## NH₃* + O* → NH₂* + OH* step on the (100) surface of HfN with mixed Hf/N termination
rev-vdW-DF2 results
remark: this method missed its lab check; a lower minimum lies just before the saddle; the top lies below the separated reactants or products
activation barrier from reactants adsorbed at infinite separation: -0.45 eV

## a-InGaZnO (In:Ga:Zn = 2:3:1), In atom (neighbours O at 2.07, 2.08, 2.09, 2.24, 2.25 and 2.41 Å; nearest metal Ga at 3.09 Å; 7.07 Å from the defect) at an O vacancy holding one H (charge 0; as H on metal; the missing O was bonded to 1 In and 2 Ga; nearest metals Ga at 1.7 Å, In at 2.2 Å, Ga at 2.4 Å, Ga at 3.4 Å and Ga at 3.8 Å)
LAK on r²SCAN geometries results
remark: a learned potential made the glass; this form is never the stable one in HSE06
s-projected atomic spin population (PAW sphere): 0.002 electrons
p contribution to the atom's net spin in its projector augmented-wave (PAW) sphere: 0.003 electrons
d-projected spin population within the atomic PAW sphere: 0.002 electrons

## a-InGaZnO (In:Ga:Zn = 2:1:1), O atom (of a hydroxyl; neighbours Zn at 2.07 Å (which has 4 O), Zn at 2.07 Å (4 O), In at 2.45 Å (4 O); H at 0.971 Å; 0.97 Å from the defect) at interstitial H (charge -1; as a hydroxyl; nearest metals Zn at 2.4 Å, Zn at 2.4 Å, Ga at 2.8 Å, In at 2.9 Å and Ga at 3.0 Å)
HSE06 ΔSCF on r²SCAN geometries results
remark: a learned potential made the glass; it may ionize in a larger cell; metals trap two of the electrons, and in HSE06 such forms are almost never as stable as charge +1; without the cell's charged background, about 0.2 eV higher per unit of positive charge
ΔE_B(O 1s) with respect to the pristine-film O average: 0.24 eV

## (0001) surface of β-Si₃N₄ covered with NH₂ (6.0 nm⁻²) and NH (6.0 nm⁻²), reaction N-H* + N-Ti(NMe2)3* → (N)2Ti(NMe2)2* + HNMe2 (later ligand exchange; following N-H* + Ti(NMe2)4 → N-Ti(NMe2)3* + HNMe2; the grafted Ti is bonded to one NH of the surface), calculated in a cell of 1.50 square nanometers
transition-state theory on RPBE//r²SCAN+rVV10 results
remark: r2SCAN+rVV10 missed its lab check on barriers; may be largely strain
log₁₀ k at 100 °C (barrier crossing, k in s⁻¹): -6.5
log₁₀ k at 200 °C (barrier crossing, k in s⁻¹): -2.4
log₁₀ k at 300 °C (barrier crossing, k in s⁻¹): 0.2
log₁₀ k at 400 °C (barrier crossing, k in s⁻¹): 2.1

## gas-phase conversion of SiBr₄ to SiBr₃OCH(CH₃)₂ via protonolysis by CH₃CH(CH₃)OH with release of HBr
PW6B95-D3(BJ)//ωB97X-D3(BJ) results
enthalpy of reaction at 298 K: -36.1 kJ mol⁻¹

## GB diffusion of O in the Σ5 (210)[001] symmetric tilt GB of fcc Ir
r2SCAN results
remark: this method missed its lab check
interstitial O migration energy along [001]: 1.18 eV
interstitial O migration energy along [1-20]: 1.18 eV

## bimolecular oxidative-addition reaction between MoI₄(g) and H₂O(g) producing MoH(OH)I₄(g)
PW6B95-D3(BJ) on a saddle from the learned potential OrbMol-v2 results
remark: not checked against measurements; DFT didn't confirm this saddle
electronic energy of the singlet transition state relative to the separated reactants: 197.7 kJ mol⁻¹

## gaseous Ru(CO)3(PF3), name: tricarbonyl(trifluorophosphine)ruthenium
G0W0@ωB97X-D3(BJ)//ωB97X-D3(BJ) results
remark: not checked against measurements
BE of occupied level 19 (levels counted from the highest, degeneracies grouped): 19.7 eV
BE of occupied level 20 (levels counted from the highest, degeneracies grouped): 22.3 eV
BE of occupied level 21 (levels counted from the highest, degeneracies grouped): 34.7 eV
BE of occupied level 22 (levels counted from the highest, degeneracies grouped): 35.5 eV
BE of occupied level 23 (levels counted from the highest, degeneracies grouped): 38.0 eV
BE of occupied level 24 (levels counted from the highest, degeneracies grouped): 39.6 eV

## gas-phase conversion of Sn(CH₃)₃(NH₂) to Sn(CH₃)₂(NH₂)₂ via protonolysis by NH₃ with release of CH₄
ωB97M-V//ωB97X-D3(BJ) results
enthalpy of reaction at 298 K: -25.2 kJ mol⁻¹
reaction Gibbs free energy (T = 100 °C, p = 1 bar): -19.6 kJ mol⁻¹
reaction Gibbs free energy (T = 200 °C, p = 1 bar): -18.2 kJ mol⁻¹
reaction Gibbs free energy (T = 300 °C, p = 1 bar): -16.8 kJ mol⁻¹
reaction Gibbs free energy (T = 400 °C, p = 1 bar): -15.4 kJ mol⁻¹

## t-Hf₀.₅Zr₀.₅O₂ (001) slab in vacuum (P42/nmc, 6 cation layers), orientation given for a 3.6 Å × 3.6 Å × 5.2 Å cell, alternating hafnium and zirconium planes, biaxial strain ε = -1.5%, bare surfaces
HSE06 on r²SCAN+rVV10 geometries results
remark: not checked against measurements; it may have no barrier to the lower form; only metastable
specific surface energy (mean of both faces, relative to the equally strained crystal): 1.3 J m⁻²
energy above the unstrained bulk P21/c phase: 477.6 meV per cation
absolute value of the vacuum-level discontinuity across the film: 0.00 eV

## the reaction CH3OH* → CH3* + OH* on Mo(110) precovered with 10.7 O per nm², 1.12 nm² cell
rev-vdW-DF2 results
remark: the layer has a lower arrangement that the search missed
C-O bond length in the transition state (breaking bond): 2.27 Å
imaginary frequency of the transition state (magnitude, rigid slab): 264 cm^-1
net Bader charge of the adsorbate at the transition state: -0.28 e
E_ZPE(TS) − E_ZPE(IS): -0.17 eV

## wz-CdSe (P6_3mc) with 2.78% Cl substitution on the Se sublattice, 4.9×10²⁰ cm⁻³, periodic dopant array, charge state q = 0, cell fixed to the undoped r2SCAN+rVV10 lattice, no SOC
TASK on r²SCAN geometries results
remark: not checked against measurements
free-electron count per dopant: 1

## ordered AlSb₀.₅As₀.₅ (P-4m2), Cl substitutional on As, atomically ordered alloy, growth limit most favourable to defect formation, chlorine and arsenic chemical potentials of -2.47 and -1.22 eV, respectively, measured from the elements
r²SCAN+rVV10 with HSE06 band edges results
remark: the defect may not keep this charge in a larger cell; not checked against measurements
defect formation energy at the valence band maximum (q = -1): 4.15 eV

## HBr-induced splitting of GaCl₂(H₂O)-NH₂ (GaN model cluster) at its Ga–N bond under aqueous conditions, via initial addition of the incoming ligand to the metal, 1 M etchant as a preformed complex, 3 added explicit waters
ωB97M-V/SMD//B3LYP-D4 results
remark: this method missed its lab check; includes the metal's uptake of water; the metal may hold too few waters
G_rel of the 1st TS (forming Ga–Br bond, 25 °C, zero at separated reactants): 7.7 kJ mol⁻¹

## dissociation of aqueous [Hf(C₆H₆O₇)(H₂O)₅]²⁺ into [Hf(C₆H₅O₇)(H₂O)₅]⁺ and H⁺, ligand, in any protonation state: citrate
r²SCAN-D4/SMD//B3LYP-D4 with no outer waters and a literature proton hydration energy results
remark: the same calculation in ωB97M-V/SMD missed its lab check; the method's mean absolute error on like measurements is 4.0 log units
pKa value at 25 °C: -3.7

## solid Mn2(C8H6)(CO)6 (C8H6 has SMILES C1=CC2=CC=CC2=C1), molecular crystal, space group P-1, 1 formula unit per primitive cell
r²SCAN-D4//rev-vdW-DF2 results
remark: the same calculation in rev-vdW-DF2 missed its lab check on differences between like compounds
static sublimation energy without vibrational contributions: 118.3 kJ mol⁻¹
ΔH_subl at T = 298 K: 112.4 kJ mol⁻¹
D4 vdW part of the vibrationless sublimation energy: 67.2 kJ mol⁻¹